First-principles data

| crystal | symmetry | system | method | result |
|---|---|---|---|---|
| orthorhombic perovskite HfSrO3 | Pnma | Ca substituting for Hf (Ca_Hf), 1 of 8 replaced | r2SCAN+rVV10 | total magnetization of the cell 2 μB; max. atomic spin moment ms 0.218 μB |
| LiNbO3-type TiZnO3 | - | vanadium substituting for Ti, 1 of 8 replaced | HSE06 | calculated E_LUMO − E_HOMO 2.764 eV; total magnetization of the cell 1 μB; max. atomic spin moment ms 0.970 μB |